DFT results

crystal & system & theory & remark & result \\
\hline
(101) surface of α-cristobalite SiO2 with 4.9 Q³ silanols/nm² & band of the symmetric C-H stretch of CH3 bonded to C (6 modes per cell) at the reacting site after the step O-H* + Hf(NEt2)4 → O-Hf(NEt2)3* + HNEt2, 1.6 nm² cell & rev-vdW-DF2 & the product may have lower forms & mean length of the stretching bonds 1.103 Å \\
β-Si3N4(0001) surface terminated with 6.0 NH2 and 6.0 NH per nm² & band of the Si-N stretch of NH2 bonded to Si (2 modes per cell) at the reacting site before the step N-H* + SiMe2(NMe2)2 → N-SiMe(NMe2)2* + CH4, 1.5 nm² cell & DFT-PBEsol & - & mean length of the stretching bonds 1.732 Å \\
bare (111)-oriented Ir & band of the Ir-H stretch of IrH bonded to 9 Ir and Si (one mode per cell) at the reacting site after the step SiH2Cl* → SiH2* + Cl* (earlier: SiH2Cl2 dissociates at its bond to Cl), 1.0 nm² cell & DFT-PBEsol & one H had left the Si atom beforehand, which the equation doesn't show; the product may have lower forms & mean length of the stretching bonds 1.610 Å \\
amorphous InGaZnO4 slab bearing 6.9 OH per square nanometer of surface & band of the O-H stretch of hydrogen-bonded OH bonded to Ga and In (the higher in wavenumber of 2 such; one mode per cell) at the reacting site after the step O-H* + WF6 → O-WF5* + HF, 1.2 nm² cell & rev-vdW-DF2 & one small patch, and a learned potential made the glass; the product may have lower forms & mean length of the stretching bonds 0.983 Å \\
H-passivated Si(111) surface with one H bonded to each top-layer Si & band of the antisymmetric Hf-N stretch of N bonded to two C and Hf (mixed with the rock of CH3 bonded to C; one mode per cell) at the reacting site after the step Si-H* + Hf(NEtMe)4 → Si-Hf(NEtMe)3* + HNEtMe, 1.2 nm² cell & rev-vdW-DF2 & the product may have lower forms & mean length of the stretching bonds 2.021 Å \\
clean monoclinic HfO2(-111) surface & band of the antisymmetric N-C stretch of CH3 bonded to N (mixed with the rock of CH3 bonded to N; the higher in wavenumber of 2 such; one mode per cell) at the reacting site after the step SiMe2(NMe2)2 → SiMe2(NMe2)* + NMe2*, 1.3 nm² cell & rev-vdW-DF2 & the product may have lower forms & mean length of the stretching bonds 1.453 Å \\
bare Ru(0001) & band of the antisymmetric C-H stretch of CH3 bonded to C (2 modes per cell) at the reacting site before the step Et* → CH2=CH2* + H* (earlier: Et is adsorbed alone), 1.0 nm² cell & r2SCAN+rVV10 & - & mean length of the stretching bonds 1.093 Å; Cartesian force constant between the bond's two atoms (along the bond) 29.9 eV/Å² \\